* AuAsO₂ (R3̄m): PET-OMat-S (machine-learned potential) (remark: without LO-TO splitting) ω_max(Γ) 545 cm^-1
* AlBAs₂ (P6̄m2): PBE+D3(BJ) (remark: doubtful) lattice parameter c 6.699 Å
* yttrium silver scandium hydride (YAg₂ScH₈) (I4̄): PET-MAD-S 1.6 (machine-learned potential) volume 10.4 A^3/atom
* mercury zinc telluride (HgZnTe₂) (P3m1), +1% uniaxial deformation along [0001]: DFT (LDA) volume 29.9 A^3/atom
* silicon carbide (SiC) (Imm2): DFT-PBEsol N(E) within ~0.2 eV of EF 0.211 states/eV per atom
* emplectite (CuBiS₂): PBEsol+U harmonic mean of the directional hole effective masses 1.270 m_0
* Ca₂H₃NO₆ (P6̄2m): DFT-PBEsol softest optical mode frequency at q = 0 (negative if unstable) 12.11 cm^-1, mean electronic dielectric constant ε∞ 3.075, directionally averaged long-wavelength refractive index 1.754, refractive index difference ne − no -0.117
* InAl₃NAs₃ (Cm), ε_biax = +1% in the (001) plane: DFT (r2SCAN) calculated Eg 0.88 eV
* elemental silver (Ag) (R3̄m), pressurized to 4 GPa: SCC-DFTB (tight binding) N(E) within ~0.2 eV of EF 0.341 states/eV per atom, average electron speed at the Fermi level 11.05 10⁵ m/s
* intermetallic ScNbNi₂ (Pm), +1.5% uniaxial deformation along [001]: DFT-PBE unit-cell parameter a 3.055 Å, b 4.129 Å, lattice parameter c 5.162 Å, density 6.880 g/cc, avg. NN distance rNN 2.613 Å, shortest center-to-vertex distance in the Ni coordination polyhedron 2.605 Å
* tungsten molybdenum sulfide (WMoS₄) (P6̄m2), ε_biax = +2% in the (0001) plane: PBE+D3(BJ) unit-cell parameter a 3.213 Å, lattice parameter c 12.02 Å, density 6.304 g/cc, avg. NN distance rNN 2.417 Å, shortest center-to-vertex distance in the W coordination polyhedron 2.420 Å, longest center-to-vertex distance in the W coordination polyhedron 2.420 Å
* Pb₅HgSe₅Te (P3m1): DFT (LDA) calculated Eg 0.00 eV